DFT results

lithium iron bromide Li2FeBr4 (Cmmm, No. 65), Ga on the Fe site, 1 in 4 | HSE06 | computed E_LUMO − E_HOMO: 0.876 eV | total magnetization of the cell: 13 μ_B | max. atomic spin moment ms: 3.704 μ_B
Al2BP2As (P3m1, No. 156), Si on the As site (next to 4 Al), 1 in 8 | PBEsol (remark: doubtful: the moment doesn't fit the electron count, so bands are partly filled on this k-mesh) | computed E_LUMO − E_HOMO: 0.000 eV